Relaxed structures from a DFT study of an O vacancy near the interface of Al2O3 on As-terminated GaAs(001)

They can include metastable forms and reference structures, such as a clean host or a free molecule. Learned potentials proposed many of the starting structures, and made any amorphous part.

A periodic cell (Al56As56Ga48H4O77, charge +1, net moment 1 μB), relaxed in HSE06:
241
Lattice="11.3358 0 0 0 11.3358 0 -0.0883 -0.3394 31.3893" pbc="T T T"
As 9.628 3.474 0.015
As 1.104 6.509 0.238
As 3.636 3.52 0.252
As 7.567 7.347 0.292
As 0.873 0.406 0.368
H 0.041 5.457 0.507
As 10.342 10.042 0.547
As 4.866 10.168 0.734
As 6.568 0.589 0.91
Ga 8.59 5.301 1.376
Ga 11.168 2.54 1.609
Ga 5.391 2.688 1.747
Ga 2.713 5.28 1.672
Ga 0.044 8.075 1.786
Ga 5.906 8.186 1.867
Ga 2.76 11.029 1.881
Ga 8.583 10.95 2.074
As 7.084 3.989 2.988
As 4.24 6.75 3.034
As 1.324 3.865 3.141
As 9.848 6.691 3.107
As 1.442 9.491 3.237
As 4.132 1.177 3.274
As 9.946 1.178 3.283
As 7.147 9.549 3.444
Ga 5.654 5.339 4.489
Ga 8.415 2.587 4.572
Ga 11.276 5.307 4.555
Ga 2.872 8.083 4.612
Ga 0.006 10.982 4.626
Ga 2.716 2.554 4.678
Ga 8.553 8.054 4.712
Ga 5.608 11.05 4.659
As 7.053 1.134 6.027
As 9.856 3.941 6.031
As 4.228 3.965 5.997
As 1.396 6.697 6.002
As 7.028 6.695 6.044
As 4.215 9.574 6.038
As 1.374 1.068 6.079
As 9.938 9.562 6.056
Ga 5.621 2.538 7.435
Ga 0.018 8.139 7.445
Ga 5.644 8.168 7.449
Ga 8.478 11.006 7.431
Ga 11.266 2.494 7.452
Ga 2.81 5.332 7.461
Ga 8.452 5.319 7.482
Ga 2.806 10.989 7.482
As 4.231 1.102 8.867
As 9.871 1.079 8.889
As 1.375 3.902 8.868
As 7.034 3.911 8.896
As 4.217 6.769 8.882
As 9.895 6.755 8.862
As 1.392 9.557 8.89
As 7.061 9.59 8.866
Ga 2.799 2.497 10.297
Ga 8.45 2.496 10.31
Ga 11.285 5.321 10.283
Ga 5.636 5.359 10.296
Ga 2.805 8.165 10.324
Ga 8.48 8.167 10.287
Ga 5.659 11.032 10.286
Ga 11.29 10.966 10.287
As 1.38 1.045 11.688
As 4.218 3.952 11.709
As 9.831 3.953 11.725
As 1.371 6.718 11.719
As 7.08 6.746 11.733
As 4.228 9.624 11.7
As 9.855 9.581 11.742
As 7.074 1.08 11.761
Ga 11.239 2.455 13.026
Ga 5.674 2.576 13.11
Ga 11.248 8.102 13.108
Ga 5.679 8.228 13.072
Ga 2.783 5.32 13.164
Ga 2.82 11.019 13.153
Ga 8.48 11.001 13.225
Ga 8.438 5.339 13.25
As 4.245 1.206 14.507
As 1.338 3.783 14.456
As 4.276 6.828 14.496
As 1.355 9.511 14.478
As 9.935 1.111 14.584
As 7.021 9.557 14.626
As 7.032 3.889 14.71
As 9.895 6.749 14.677
Ga 11.212 5.064 15.92
Ga 2.809 8.183 15.911
Ga 0.092 10.989 15.936
Ga 5.641 11.137 15.919
Ga 2.778 2.511 16.005
Ga 5.448 5.3 16.001
Ga 8.535 2.457 16.142
Ga 8.533 8.255 16.118
As 1.919 6.076 17.014
As 3.661 10.218 17.148
As 9.542 10.178 17.198
As 1.841 0.618 17.424
As 3.679 4.366 17.449
As 7.047 6.701 17.491
As 7.034 0.996 17.587
As 10.117 3.656 17.564
H 5.937 2.071 17.811
H 1.451 6.335 18.431
Al 8.663 5.257 18.642
Al 10.028 9.766 19.439
Al 4.213 10.271 19.48
Al 6.317 7.429 19.669
O 9.624 6.195 19.813
O 11.015 8.289 19.943
O 4.996 8.724 19.982
O 5.293 0.269 20.097
Al 7.257 0.095 20.217
O 8.19 4.321 20.184
O 8.306 9.946 20.151
O 2.56 10.322 20.182
O 2.72 1.983 20.281
O 2.244 7.474 20.256
Al 1.471 0.575 20.396
O 5.489 3.223 20.424
O 5.111 6.246 20.441
Al 1.248 9.076 20.41
O 8.276 1.556 20.534
O 0.034 10.623 20.453
Al 4.438 1.78 20.581
O 0.253 1.956 20.609
O 0.341 4.648 20.62
Al 3.935 7.533 20.721
Al 7.257 3.024 20.813
O 2.847 4.655 20.821
Al 1.578 5.886 20.798
Al 1.523 3.259 20.953
Al 9.866 4.742 20.96
Al 4.604 4.675 21.129
Al 9.934 7.396 21.055
Al 9.982 1.649 21.284
Al 7.893 9.334 21.912
O 9.69 3.251 22.071
O 9.613 8.862 22.091
O 7.235 10.975 22.123
O 9.822 6.039 22.248
O 1.066 9.018 22.18
O 1.756 0.595 22.287
O 4.394 1.691 22.348
Al 10.992 10.162 22.376
O 10.13 0.391 22.497
O 1.331 6.356 22.514
O 3.782 7.704 22.451
O 7.024 2.862 22.588
O 4.871 4.514 22.843
O 1.47 3.437 22.893
O 4.172 10.24 22.898
Al 3.406 0.373 23.013
Al 2.096 7.888 23.036
O 6.717 8.471 23.055
Al 4.972 8.811 23.227
Al 5.452 2.594 23.44
Al 8.572 3.051 23.427
Al 1.354 1.789 23.579
Al 1.318 5.05 23.723
Al 7.529 0.26 23.765
Al 9.559 5.916 23.98
O 11.21 10.312 24.18
O 8.662 1.551 24.26
O 6.022 0.94 24.367
O 8.487 4.503 24.358
O 8.769 7.411 24.436
O 2.754 1.119 24.486
O 8.661 10.396 24.521
Al 10.063 0.401 24.553
O -0.018 1.779 24.621
Al 4.621 5.046 24.579
O 2.782 5.612 24.574
O 11.125 5.362 24.689
O 2.092 8.495 24.671
Al 6.782 7.659 24.798
O 4.975 3.316 24.941
O 5 8.281 24.901
O 6.303 5.938 24.999
Al 9.14 8.895 25.35
Al 0.802 9.523 25.402
Al 7.497 4.885 25.835
Al 3.526 9.005 25.792
O 4.264 10.601 25.929
Al 5.622 0.369 26.002
Al 2.872 0.55 26.182
O 7.597 8.518 26.251
O 10.749 8.748 26.283
Al -0.005 1.969 26.413
Al 2.768 6.029 26.376
O 1.928 10.357 26.388
O 10.317 0.49 26.496
O 4.181 5.037 26.458
Al 10.854 5.12 26.542
O 8.994 5.621 26.57
Al 4.75 3.383 26.722
O 4.471 1.515 26.829
O 1.73 1.877 26.806
O 7.005 0.054 26.917
O 3.216 7.682 26.945
O 10.621 3.455 26.962
O 6.567 3.831 26.956
O 1.188 5.595 26.959
Al 7.727 8.405 27.982
Al 11.135 8.677 28.111
Al 10.345 0.294 28.272
O 3.784 3.16 28.407
Al 8.842 5.661 28.354
O 7.434 6.739 28.467
Al 6.959 0.131 28.635
Al 1.751 2.363 28.553
O 10.574 5.532 28.57
O 9.422 8.601 28.607
Al 4.465 1.401 28.743
O 11.226 1.757 28.684
Al 6.83 3.575 28.732
O 1.073 7.618 28.658
Al 2.992 7.712 28.745
O 0.215 10.331 28.658
O 8.498 4.036 28.856
Al 1.08 5.739 28.897
O 5.159 -0.237 28.981
O 6.256 1.931 28.974
Al 10.559 3.521 29.043
O 8.817 0.005 29.103
O 2.681 0.893 29.053
O 1.071 3.892 29.125
O 2.942 5.9 29.06
O 7.123 9.537 29.207
O 4.86 7.798 29.282
O 5.687 4.866 29.394
O 2.962 9.431 29.362
Al 3.932 4.491 29.628
Al 1.77 10.747 29.551
Al 6.127 6.58 29.734
Al 4.773 9.553 29.735
Al 8.807 9.72 29.958
H 6.854 0.423 30.843

A periodic cell (Al56As56Ga48H4O77), relaxed in HSE06:
241
Lattice="11.3358 0 0 0 11.3358 0 -0.0883 -0.3394 31.3893" pbc="T T T"
As 9.627 3.476 0.031
As 3.627 3.524 0.261
As 1.107 6.513 0.251
As 7.555 7.339 0.3
As 0.865 0.402 0.373
H 0.044 5.46 0.517
As 10.333 10.039 0.55
As 4.86 10.163 0.737
As 6.56 0.588 0.914
Ga 8.585 5.3 1.385
Ga 11.167 2.542 1.619
Ga 5.384 2.689 1.748
Ga 2.711 5.283 1.682
Ga 0.04 8.074 1.793
Ga 5.902 8.185 1.874
Ga 2.755 11.028 1.883
Ga 8.578 10.951 2.076
As 7.079 3.987 2.994
As 4.238 6.751 3.044
As 9.844 6.691 3.114
As 1.323 3.865 3.15
As 1.439 9.491 3.243
As 4.128 1.176 3.277
As 9.943 1.176 3.288
As 7.144 9.55 3.448
Ga 5.654 5.34 4.497
Ga 8.415 2.588 4.576
Ga 11.275 5.309 4.561
Ga 2.871 8.085 4.619
Ga 0.005 10.984 4.631
Ga 2.716 2.554 4.685
Ga 8.552 8.056 4.718
Ga 5.607 11.052 4.663
As 7.054 1.135 6.029
As 9.856 3.941 6.034
As 4.229 3.966 6
As 1.397 6.698 6.005
As 7.029 6.696 6.049
As 4.215 9.576 6.041
As 1.374 1.068 6.083
As 9.938 9.563 6.058
Ga 5.625 2.541 7.44
Ga 0.02 8.142 7.449
Ga 8.481 11.008 7.434
Ga 11.268 2.496 7.457
Ga 2.813 5.334 7.465
Ga 8.455 5.321 7.488
Ga 5.646 8.171 7.455
Ga 2.808 10.991 7.488
As 4.237 1.105 8.867
As 9.874 1.08 8.89
As 1.379 3.905 8.867
As 7.037 3.913 8.899
As 4.22 6.771 8.883
As 9.899 6.757 8.862
As 1.396 9.558 8.891
As 7.066 9.593 8.866
Ga 2.807 2.502 10.3
Ga 8.454 2.497 10.316
Ga 11.294 5.326 10.287
Ga 5.642 5.364 10.302
Ga 2.808 8.167 10.33
Ga 8.485 8.168 10.29
Ga 5.668 11.039 10.291
Ga 11.294 10.967 10.292
As 1.387 1.049 11.68
As 4.224 3.957 11.708
As 9.835 3.961 11.718
As 1.38 6.719 11.723
As 7.084 6.752 11.732
As 4.238 9.627 11.693
As 9.861 9.578 11.739
As 7.08 1.084 11.766
Ga 11.247 2.465 13.018
Ga 5.685 2.591 13.12
Ga 11.251 8.1 13.117
Ga 5.685 8.236 13.08
Ga 2.833 11.026 13.145
Ga 2.801 5.328 13.177
Ga 8.486 10.994 13.231
Ga 8.443 5.344 13.254
As 1.349 3.786 14.447
As 4.254 1.21 14.497
As 4.298 6.83 14.506
As 1.378 9.51 14.457
As 9.948 1.113 14.559
As 7.032 9.55 14.633
As 7.032 3.913 14.712
As 9.893 6.751 14.68
Ga 11.216 5.062 15.913
Ga 2.828 8.195 15.911
Ga 0.111 10.988 15.905
Ga 5.652 11.145 15.914
Ga 2.792 2.519 16.001
Ga 8.536 2.453 16.112
Ga 5.503 5.359 16.062
Ga 8.513 8.221 16.16
As 1.923 6.086 16.998
As 9.567 10.17 17.141
As 3.676 10.226 17.151
As 1.85 0.623 17.401
As 3.687 4.379 17.44
As 10.113 3.641 17.535
As 7.041 1.02 17.562
As 7.014 6.757 17.59
H 5.948 2.106 17.757
H 1.457 6.356 18.411
Al 8.658 5.249 18.608
Al 10.045 9.818 19.395
Al 4.219 10.27 19.496
O 9.683 6.152 19.742
Al 6.498 7.506 19.915
O 10.962 8.316 19.933
O 5.003 8.752 20.02
O 5.295 0.29 20.083
O 8.388 10.066 20.079
Al 7.271 0.101 20.25
O 8.19 4.328 20.164
O 2.239 7.479 20.249
O 2.553 10.326 20.177
O 2.718 1.989 20.272
Al 1.47 0.572 20.409
O 5.48 3.241 20.424
Al 1.219 9.077 20.4
O 0.043 10.641 20.429
O 5.159 6.267 20.502
O 8.259 1.577 20.554
Al 4.436 1.793 20.574
O 0.253 1.959 20.61
O 0.354 4.641 20.617
Al 3.95 7.535 20.702
Al 7.247 3.047 20.805
O 2.853 4.673 20.824
Al 1.57 5.897 20.802
Al 1.529 3.263 20.945
Al 9.877 4.745 20.928
Al 9.772 7.416 20.973
Al 4.611 4.7 21.142
Al 9.979 1.649 21.281
Al 7.803 9.172 21.77
O 9.69 3.257 22.063
O 9.568 8.868 22.087
O 7.209 10.882 22.08
O 9.776 6.046 22.198
O 1.04 9.029 22.169
O 1.768 0.609 22.283
O 4.396 1.684 22.343
O 3.759 7.705 22.442
Al 10.92 10.121 22.361
O 10.129 0.389 22.49
O 1.323 6.357 22.517
O 7.011 2.885 22.58
O 1.468 3.435 22.888
O 4.854 4.496 22.858
Al 3.403 0.378 23.018
Al 2.074 7.902 23.015
O 4.125 10.223 22.972
O 6.68 8.484 23.161
Al 4.937 8.791 23.262
Al 5.45 2.595 23.433
Al 8.563 3.042 23.41
Al 1.344 1.787 23.566
Al 7.518 0.194 23.711
Al 1.312 5.046 23.709
Al 9.546 5.911 23.926
O 8.633 1.525 24.215
O 11.185 10.299 24.171
O 6.022 0.907 24.343
O 8.488 4.491 24.358
Al 10.039 0.39 24.528
O 2.742 1.128 24.49
O 8.771 7.38 24.454
O -0.034 1.774 24.606
Al 4.61 5.032 24.588
O 2.768 5.583 24.583
O 8.655 10.399 24.55
O 11.107 5.346 24.665
O 2.055 8.466 24.669
Al 6.738 7.653 24.82
O 4.984 3.301 24.949
O 4.932 8.234 24.937
O 6.29 5.921 25.017
Al 9.12 8.878 25.332
Al 0.775 9.508 25.385
Al 7.497 4.875 25.829
Al 3.484 8.996 25.796
O 4.249 10.588 25.948
Al 5.617 0.353 25.982
Al 2.861 0.534 26.175
O 7.581 8.502 26.259
O 10.731 8.742 26.286
Al -0.014 1.963 26.385
Al 2.746 6.018 26.371
O 1.913 10.336 26.371
O 10.307 0.498 26.5
O 4.159 5.02 26.47
Al 10.834 5.102 26.506
O 8.991 5.595 26.591
Al 4.746 3.371 26.723
O 4.465 1.504 26.825
O 1.71 1.851 26.816
O 6.984 0.045 26.922
O 10.626 3.443 26.966
O 6.563 3.826 26.963
O 1.157 5.593 26.957
O 3.176 7.671 26.956
Al 7.724 8.391 27.985
Al 11.124 8.674 28.101
Al 10.335 0.299 28.271
O 3.787 3.144 28.412
Al 8.835 5.638 28.368
O 7.433 6.727 28.484
Al 6.945 0.12 28.634
Al 1.72 2.339 28.56
O 10.56 5.502 28.616
O 9.416 8.594 28.614
Al 4.455 1.387 28.732
O 11.211 1.753 28.725
Al 6.817 3.562 28.734
O 1.049 7.608 28.669
Al 2.969 7.699 28.749
O 0.204 10.328 28.658
O 8.485 4.014 28.874
Al 1.061 5.726 28.888
O 5.146 -0.249 28.993
O 6.245 1.918 28.98
O 8.807 0 29.104
O 2.67 0.882 29.062
Al 10.555 3.521 29.056
O 1.072 3.881 29.131
O 2.922 5.889 29.065
O 7.117 9.525 29.211
O 4.846 7.786 29.289
O 5.675 4.857 29.401
O 2.945 9.419 29.371
Al 3.917 4.48 29.623
Al 1.756 10.738 29.554
Al 6.117 6.57 29.738
Al 4.756 9.54 29.737
Al 8.803 9.717 29.953
H 6.847 0.418 30.847

A periodic cell (Al112As112Ga96H8O155, charge +2), relaxed in HSE06:
483
Lattice="11.3358 11.3358 0 -11.3358 11.3358 0 -0.0883 -0.3394 31.3893" pbc="T T T"
As -1.716 3.464 0.02
As -1.694 14.797 0.009
As 3.636 14.856 0.231
As 1.129 17.849 0.227
As 1.101 6.498 0.258
As -3.791 7.332 0.277
As -7.704 14.848 0.267
As -3.779 18.666 0.311
As -10.453 11.745 0.378
As 0.876 11.752 0.361
H 0.031 5.45 0.521
As -1.001 10.034 0.535
H 0.059 16.794 0.466
As -0.99 21.364 0.565
As -6.474 10.158 0.726
As 4.87 10.158 0.742
As -4.765 11.924 0.897
As 6.576 11.927 0.914
Ga -2.754 5.296 1.377
Ga -2.746 16.62 1.376
Ga -0.167 2.528 1.612
Ga -0.165 13.874 1.615
Ga 2.714 5.274 1.685
Ga -5.946 14.012 1.748
Ga 5.387 14.022 1.732
Ga 2.718 16.612 1.667
Ga 0.042 8.077 1.788
Ga 0.056 19.399 1.787
Ga -5.435 8.182 1.86
Ga 5.906 8.178 1.877
Ga -8.573 11.026 1.879
Ga 2.762 11.03 1.868
Ga -2.754 10.948 2.062
Ga 8.586 10.942 2.078
As 4.238 6.745 3.038
As -4.255 15.316 2.986
As 7.076 15.321 2.985
As 4.241 18.08 3.032
As 1.323 3.859 3.144
As -1.491 6.689 3.102
As 1.333 15.201 3.138
As -1.48 18.016 3.101
As 1.445 9.493 3.23
As 1.449 20.82 3.239
As -7.204 12.506 3.277
As -1.397 12.509 3.28
As 4.129 12.516 3.266
As 9.94 12.509 3.289
As -4.186 9.543 3.435
As 7.15 9.543 3.449
Ga -5.681 16.669 4.492
Ga 5.652 16.671 4.493
Ga -0.062 5.303 4.554
Ga 2.871 8.082 4.61
Ga 0.004 10.979 4.619
Ga -2.926 13.917 4.572
Ga 8.407 13.918 4.571
Ga -0.056 16.639 4.557
Ga 2.876 19.413 4.616
Ga 0.007 22.31 4.625
Ga -2.781 8.051 4.708
Ga -5.726 11.043 4.654
Ga 5.607 11.049 4.651
Ga -8.622 13.883 4.681
Ga 2.716 13.887 4.678
Ga -2.772 19.382 4.708
As -1.483 3.936 6.027
As -4.304 6.692 6.04
As 1.396 6.694 5.995
As -7.118 9.57 6.038
As -1.397 9.558 6.05
As 4.216 9.572 6.03
As -4.285 12.464 6.026
As 7.049 12.464 6.027
As -7.108 15.295 5.994
As -1.481 15.272 6.027
As 4.226 15.296 5.996
As -4.301 18.026 6.037
As 1.397 18.029 6.004
As -9.964 12.398 6.079
As 1.373 12.4 6.072
As -1.396 20.89 6.058
Ga 0.02 8.137 7.439
Ga -5.69 8.163 7.448
Ga 5.646 8.163 7.44
Ga -2.856 11.003 7.425
Ga 8.476 10.999 7.431
Ga -0.07 13.825 7.446
Ga -5.715 13.871 7.436
Ga 5.619 13.867 7.436
Ga -0.072 2.491 7.45
Ga -2.882 5.314 7.479
Ga 2.811 5.33 7.458
Ga -8.53 10.985 7.481
Ga 2.806 10.984 7.473
Ga -2.883 16.652 7.481
Ga 2.808 16.662 7.464
Ga 0.017 19.468 7.452
As 1.376 3.901 8.863
As -1.437 6.752 8.853
As 4.22 6.766 8.875
As -4.272 9.588 8.86
As 1.396 9.553 8.882
As 7.059 9.579 8.862
As -7.107 12.437 8.865
As -1.463 12.411 8.883
As 4.23 12.428 8.864
As 9.87 12.41 8.887
As -4.302 15.246 8.896
As 1.372 15.229 8.866
As 7.036 15.241 8.892
As -1.445 18.084 8.867
As 4.217 18.1 8.879
As 1.391 20.892 8.892
Ga -0.044 5.324 10.278
Ga -2.849 8.164 10.274
Ga 2.809 8.164 10.317
Ga -5.675 11.032 10.278
Ga -0.041 10.962 10.278
Ga 5.655 11.018 10.283
Ga -8.537 13.834 10.297
Ga -2.881 13.83 10.304
Ga 2.795 13.82 10.292
Ga 8.449 13.826 10.309
Ga -0.057 16.642 10.284
Ga -5.699 16.696 10.298
Ga 5.637 16.687 10.289
Ga -2.861 19.497 10.295
Ga 2.803 19.497 10.321
Ga -0.049 22.301 10.293
As -1.5 3.956 11.71
As -4.251 6.744 11.715
As 1.382 6.719 11.715
As -7.109 9.628 11.69
As -1.473 9.573 11.728
As 4.226 9.615 11.705
As -9.96 12.389 11.688
As -4.262 12.418 11.748
As 1.381 12.368 11.689
As -7.121 15.29 11.708
As -1.503 15.272 11.734
As 4.219 15.274 11.696
As 1.364 18.048 11.706
As -4.256 18.073 11.742
As -1.488 20.918 11.745
As 7.075 12.395 11.75
Ga -0.1 2.468 13.03
Ga -5.652 8.226 13.047
Ga -0.097 13.767 13.04
Ga -0.069 8.11 13.103
Ga 5.68 8.227 13.085
Ga -8.515 11.024 13.143
Ga -5.655 13.917 13.104
Ga 5.668 13.883 13.09
Ga 2.775 16.642 13.136
Ga -0.101 19.423 13.101
Ga -2.894 5.341 13.227
Ga 2.788 5.326 13.173
Ga -2.848 11.001 13.194
Ga 2.817 11.009 13.158
Ga 8.476 11.001 13.243
Ga -2.899 16.657 13.26
As 1.351 15.105 14.45
As 1.34 20.853 14.446
As 1.329 3.802 14.463
As 4.288 6.815 14.51
As 1.357 9.511 14.506
As 4.243 12.526 14.511
As -7.097 12.556 14.49
As 4.262 18.166 14.452
As 7.025 9.549 14.64
As -4.325 9.585 14.596
As -1.401 12.404 14.593
As 9.928 12.47 14.586
As -1.428 6.748 14.659
As -4.309 15.209 14.717
As 7.05 15.197 14.658
As -1.443 18.07 14.676
Ga 2.832 8.183 15.921
Ga 5.663 11.15 15.931
Ga -5.703 11.157 15.909
Ga -0.134 16.368 15.905
Ga 5.421 16.573 15.879
Ga 2.787 19.514 15.867
Ga 0.074 22.32 15.915
Ga -0.115 5.087 15.951
Ga -2.755 8.331 16.032
Ga 0.089 10.972 15.989
Ga 2.782 13.832 16.009
Ga -8.563 13.857 15.996
Ga -5.857 16.647 16.037
Ga -2.807 13.756 16.134
Ga -2.801 19.567 16.138
Ga 8.527 13.806 16.165
As 1.94 6.08 17.037
As 1.924 17.406 16.983
As -7.714 10.241 17.082
As 3.692 10.208 17.18
As 9.517 10.194 17.159
As -4.22 6.639 17.31
As -1.788 10.158 17.29
As -9.509 11.965 17.386
As 3.693 15.718 17.42
As 3.68 4.362 17.456
As 1.87 11.934 17.459
As -1.192 14.911 17.53
As -4.266 17.997 17.51
As -1.266 3.73 17.606
As -4.3 12.285 17.612
As 7.026 12.374 17.596
H 5.927 13.454 17.794
H -5.391 13.357 17.863
H 1.5 17.688 18.402
H 1.469 6.331 18.458
Al -2.634 16.514 18.602
Al -2.712 5.312 18.732
Al -5.618 7.285 19.027
Al 9.988 9.851 19.424
Al -7.218 10.31 19.409
Al -1.289 9.691 19.53
Al 4.288 10.25 19.511
Al 6.427 7.366 19.718
O -1.627 17.427 19.726
O -6.483 8.685 19.771
O -1.828 6.29 19.931
O -0.219 8.234 20.006
O 5.106 8.716 20.04
O -0.501 19.675 19.959
O 8.368 10.13 20.143
O -6.089 11.565 20.103
O 5.317 11.629 20.13
O -3.188 4.363 20.249
O -6.44 6.263 20.223
O -8.836 10.292 20.17
O 2.629 10.332 20.211
O -3.153 15.612 20.161
O 2.338 7.473 20.276
O -2.99 9.87 20.339
Al -4.08 11.361 20.28
Al 7.257 11.477 20.303
O -8.639 13.306 20.281
O 2.724 13.311 20.338
O 2.113 18.811 20.253
Al 1.342 9.062 20.433
Al -9.893 11.9 20.449
Al 1.484 11.907 20.355
O -5.85 14.529 20.43
Al 1.107 20.409 20.413
O 0.011 21.997 20.442
O 5.171 6.217 20.467
O 0.087 10.586 20.465
O -3.058 12.848 20.528
O 5.438 14.602 20.497
O 0.232 1.973 20.643
O 0.332 4.686 20.627
O 8.223 12.958 20.608
Al -6.919 13.095 20.589
Al 4.44 13.123 20.629
O 0.251 13.269 20.595
Al -7.532 7.591 20.693
O 0.307 15.941 20.674
O 2.855 4.642 20.829
Al 1.613 5.897 20.794
Al 4.027 7.524 20.761
O 7.743 7.735 20.814
Al -4.078 14.321 20.81
O 2.77 15.989 20.8
Al 1.484 17.225 20.833
Al 7.203 14.414 20.892
Al -1.489 16.076 20.95
Al -1.765 18.745 20.942
Al 1.511 3.264 20.962
Al -1.486 4.76 21.01
Al 1.503 14.592 20.969
Al 4.62 4.655 21.13
Al 4.517 16.078 21.121
Al -1.266 7.394 21.176
Al -1.377 1.657 21.317
Al -1.357 12.977 21.273
Al 7.866 9.234 21.86
O -1.676 3.264 22.106
O 7.208 10.915 22.149
O -1.663 14.562 22.073
O -1.571 8.862 22.177
O 1.179 9.037 22.206
Al -3.227 9.533 22.237
O -4.127 11.065 22.173
O -1.618 17.374 22.197
O -1.745 20.235 22.171
O 1.028 20.384 22.19
O -1.451 6.022 22.322
O -9.563 11.941 22.307
O 1.688 11.896 22.309
O -7.58 7.813 22.401
Al -0.19 10.215 22.384
O -6.962 13.046 22.357
O 4.398 12.956 22.398
Al -0.431 21.463 22.422
O 1.348 6.363 22.517
O 3.839 7.659 22.495
O -1.193 11.711 22.492
O 10.114 11.742 22.529
O 1.33 17.712 22.546
O -4.319 14.165 22.598
O 6.963 14.199 22.669
O 4.821 16.303 22.777
O 1.46 3.44 22.902
O -7.068 10.294 22.925
O 1.481 14.77 22.914
O -6.461 15.833 22.855
O -4.545 8.477 22.996
O 4.102 10.184 22.984
Al 3.336 11.65 23.004
Al -7.92 11.718 23.043
Al 2.069 19.271 23.038
Al 2.153 7.866 23.07
O 6.705 8.534 23.198
Al -6.301 8.832 23.163
Al 4.972 8.797 23.315
Al -5.923 13.985 23.433
Al -2.771 14.381 23.431
Al -2.784 3.024 23.465
Al 1.342 1.786 23.596
Al 1.357 13.136 23.603
Al 5.529 13.617 23.57
Al 1.321 5.05 23.731
Al 1.312 16.397 23.736
Al 7.589 11.477 23.783
Al -3.878 11.674 23.811
Al -1.804 17.25 23.923
Al -1.755 5.884 24.04
O -0.12 10.318 24.199
O -0.101 21.688 24.206
O -2.732 10.313 24.33
O -2.676 12.879 24.288
O 8.632 12.853 24.281
O -2.831 4.478 24.394
O -2.554 7.397 24.43
O 6.063 12.124 24.433
O -5.374 12.309 24.414
O -2.86 15.827 24.366
Al -1.258 11.749 24.5
O 2.749 12.421 24.489
O -8.594 12.456 24.511
Al 4.63 16.423 24.515
O -2.58 18.71 24.477
O -0.029 1.807 24.649
Al 4.618 5.061 24.604
O 2.78 5.621 24.59
O 8.714 10.379 24.607
Al 10.075 11.742 24.606
O -0.027 13.118 24.626
O 2.75 16.964 24.604
O -0.187 5.351 24.734
O 2.08 8.466 24.709
O -0.243 16.69 24.662
O 2.136 19.915 24.672
Al -4.505 7.637 24.761
Al 6.779 7.654 24.841
O -6.273 8.266 24.834
O 4.966 14.656 24.825
O -4.997 5.942 25.029
O 4.962 8.239 24.98
O -6.401 14.661 24.956
O -5.042 17.262 25.017
Al -2.183 8.89 25.328
Al 0.798 9.51 25.418
Al -2.182 20.186 25.375
Al 0.818 20.907 25.433
Al -7.716 8.921 25.735
Al 3.507 8.975 25.839
Al -3.841 16.213 25.842
Al -3.829 4.879 25.851
O -7.132 10.559 25.955
O 4.249 10.564 26.011
Al -5.776 11.676 26.019
Al 5.638 11.609 26.085
O -3.718 8.535 26.227
Al -8.515 11.898 26.214
Al 2.866 11.864 26.192
O 7.599 8.504 26.284
O -0.599 8.741 26.284
O -0.568 20.072 26.289
Al -0.004 1.987 26.441
Al 2.759 6.023 26.399
O 1.909 10.35 26.407
Al -0.025 13.285 26.43
O 4.196 16.34 26.416
Al 2.766 17.319 26.394
O 4.173 5.04 26.488
O -9.539 10.48 26.481
O -1.05 11.792 26.464
O 10.305 11.858 26.533
Al -0.509 16.446 26.505
Al -0.473 5.117 26.585
O -2.33 5.63 26.581
Al 4.761 14.694 26.645
O -2.353 16.942 26.594
Al -6.605 14.714 26.733
O 1.73 1.947 26.823
O -6.896 12.834 26.845
O 4.499 12.843 26.799
O 1.728 13.208 26.778
O -4.361 11.348 26.888
O -0.733 14.786 26.948
O 6.565 15.12 26.92
O 1.161 16.912 26.946
O 3.238 18.991 26.916
O -0.732 3.457 27.015
O 1.191 5.586 27.002
O 3.186 7.666 26.99
O 7.031 11.341 26.982
O -4.78 15.153 26.956
Al -3.61 8.401 27.96
Al 7.727 8.401 28.012
Al -0.209 8.661 28.124
Al -0.202 20.012 28.109
Al -1.007 11.605 28.248
Al 10.343 11.636 28.301
Al -2.499 5.668 28.369
O -3.92 6.738 28.445
O -7.548 14.491 28.427
O 3.762 14.475 28.373
Al -2.499 16.982 28.372
Al 1.775 13.702 28.52
O -3.9 18.068 28.495
Al 1.751 2.373 28.579
O -0.769 5.535 28.598
O -1.923 8.583 28.606
Al -4.39 11.445 28.612
O -0.119 13.076 28.62
O -0.77 16.846 28.597
O 1.074 18.943 28.635
O -1.912 19.929 28.62
O -0.097 1.753 28.72
O 1.061 7.613 28.691
O 0.203 10.319 28.654
Al 6.969 11.455 28.695
Al -6.88 12.726 28.749
Al 4.467 12.733 28.734
Al -4.512 14.895 28.729
Al 6.812 14.905 28.711
Al 2.98 19.043 28.719
O 0.183 21.655 28.706
Al 2.984 7.701 28.782
O -2.868 4.048 28.86
Al 1.076 5.736 28.938
O -2.844 15.351 28.861
Al 1.066 17.06 28.871
O -6.187 11.085 28.974
O 5.156 11.094 28.993
O 2.681 12.214 29.017
O -5.082 13.246 28.959
O 6.246 13.264 28.981
Al -0.781 14.848 29.02
O 2.933 17.217 28.993
Al -0.775 3.514 29.063
O 2.939 5.896 29.107
O -2.533 11.322 29.081
O 8.823 11.341 29.148
O -8.66 12.229 29.061
O 1.07 15.209 29.109
O 1.067 3.895 29.162
O -4.223 9.524 29.187
O 7.13 9.528 29.249
O -6.496 7.789 29.269
O 4.859 7.792 29.299
O -8.39 9.423 29.35
O 2.956 9.426 29.378
O -5.646 16.189 29.405
O 5.667 16.197 29.352
Al -9.575 10.746 29.538
Al 1.764 10.745 29.54
Al 3.935 4.485 29.647
Al 3.917 15.814 29.587
Al -5.227 6.572 29.71
Al 6.123 6.569 29.749
Al -6.585 9.542 29.727
Al 4.768 9.547 29.747
Al -2.547 9.705 29.953
Al 8.825 9.71 29.977
H -4.483 11.763 30.83
H 6.866 11.763 30.847
